{"formula": "RbAg2AuS2", "sg": "C2/m", "case": "-1.6% (010) biaxial strain", "xc": "r2SCAN", "longest Rb bond length in the first coordination shell [Å]": 4.112}